r2SCAN gives ZrAs (space group #198) a shear modulus of 74.6 GPa and a Young's modulus of 188 GPa.

r2SCAN+rVV10 predicts that Ag13Ga2 (space group #2) has a shear modulus of 27 GPa and a Young's modulus of 74 GPa.

r2SCAN predicts that Ba2Sb2O7 (space group #2) has a depth of the self-trapped hole's level of 2.45 eV and a hole self-trapping energy of 1.077 eV.

r2SCAN predicts that the (100) surface of Ca3AlO (space group Pm-3m) has a surface energy of 0.8 J/m2.

r2SCAN gives Ca3Ga3Al2 (space group #63) a volume of 23 Å³/atom.

r2SCAN+rVV10 predicts that K2HfO3 (space group #193) has a volume of 15 Å³/atom.

r2SCAN predicts that Ba16Zr3Ti12WO48 (space group #160) has a volume of 13 Å³/atom.

r2SCAN predicts that Pt5HgP (space group #123) has a volume of 16 Å³/atom.

r2SCAN+U gives CaLaFeSnO6 (space group #7) a density of 6.01 g/cm³ and an energy above competing phases of 30 meV/atom.

r2SCAN gives Sm8ZrPd7Sb16 (space group #119) a density of 8.43 g/cm³, an energy above competing phases of 64 meV/atom and a states at Fermi level of 0.57 per eV per atom.

r2SCAN gives the (010) surface plane of NbPdB (space group #63) an adsorption energy of CO by r2SCAN of -1.38 eV.

r2SCAN predicts that Tb3NiSi2 (space group #62) (remark: 4f moments left out; the magnetic order is undecided) has a largest atomic moment of 0.09 μB, a magnetisation of 0.08 T and a size of the spin polarisation at Fermi level of 18 %.

r2SCAN+rVV10 gives Th3AsSe2 (space group #15) a bulk modulus of 108 GPa.

G0W0@r2SCAN gives LiGe3AsTe5 (space group R3m) (atoms: as cut) a calculated band gap by G0W0 of 0.85 eV.

r2SCAN+rVV10, against HSE06's band edges gives an interstitial hydrogen atom in Ti(CO3)2 (space group #14) a defect's deepest level, from the nearer band edge of 0.50 eV, a defect's donor level, below the conduction-band bottom of 0.50 eV and a formation energy of interstitial H⁺ at the valence-band top of -2.33 eV.

BEEF-vdW, on RPBE's structures predicts that the (001) surface plane of Sc3Te2Se2 (space group #12) has an adsorption energy of O by BEEF-vdW of -1.46 eV.

r2SCAN gives the (10-10) surface plane of Ti2ZnC MAX phase a work function of 3.4 eV.

HSE06 with spin-orbit coupling where it matters, at 300 K gives Cu2MgSnSe4 (space group #82) a density-of-states mass of the holes in HSE06 of 1.16 mₑ.

HSE06 predicts that Gd12Ta3PO28 (space group #12) has a calculated band gap with spin-orbit coupling of 4.71 eV.

r2SCANh predicts that PbMg15Zn8Se16S8 (space group #1) has a calculated band gap with spin-orbit coupling of 2.68 eV, a density of 3.74 g/cm³ and an energy above competing phases of 50 meV/atom.

r2SCAN+rVV10 predicts that the (120) surface plane of CdGeN2 (space group #33) has a surface energy of 1.9 J/m2.

r2SCAN gives the (001) surface of chalcopyrite ZnSnP2 (space group I-42d) a surface energy of 0.9 J/m2.

r2SCAN predicts that the (001) surface plane of Ti2ZnIn (space group #123) has a surface energy of 2.0 J/m2.

HSE06 gives rhombohedral Ca3SiO5 (space group #160) a calculated band gap of 4.8 eV.

r2SCAN gives the (311) surface of NbIr (space group Pmma) a surface energy of 2.5 J/m2.

r2SCAN, against HSE06's band edges predicts that an interstitial nickel atom in wurtzstannite Cu2HgGeS4 has a defect's donor level, below the conduction-band bottom of 0.42 eV and a defect's deepest level, from the nearer band edge of 0.42 eV.

r2SCAN gives RuIn2 (space group Fddd) a volume of 18 Å³/atom.

r2SCAN predicts that Ti3Si (space group #86) (treated as non-magnetic) has a calculated band gap of 0.0 eV.

HSE06, as a correction to r2SCAN+rVV10 gives the (001) surface plane of CuGa2AsTe2 (space group #119) an ionisation energy by HSE06 of 4.72 eV and an electron affinity by HSE06 of 3.61 eV.

HSE06 gives Y2GeO5 (space group #15) an electronic permittivity of 3.14, a lowest optical vibration at Γ of 81 cm⁻¹ and a highest vibration at Γ, with the longitudinal shift of 854 cm⁻¹.

Measurements on Ti2O3 (R-3c) find a band gap of 0.1 eV. PBEsol+U+V (U and V by linear response) predicts that Th2S3-type Ti2O3 (element: Ti) has a band gap by PBEsol+U+V of 0.88 eV.

In experiments on MgSe (zinc blende, F-43m), the band gap is 4.05 eV (300 K). HSE06 gives rock-salt MgSe (space group Fm-3m) a calculated least direct gap of 3.59 eV.